First-principles data

r²SCAN+rVV10 gives (2,4-dimethylpentadienyl)(ethylcyclopentadienyl)ruthenium adsorbed on OH-terminated amorphous TiO2 (4.1 OH nm⁻²) (1.46 nm² surface unit cell) (remark: one patch of a glass that a learned potential made) a change in the cell's dipole moment on adsorption (positive if its positive end points outward) of 0.47 e Å, a zero-point correction to the adsorption energy of 0.04 eV and a harmonic entropy of adsorption (250 °C, 1 bar) of -191 J/(mol K).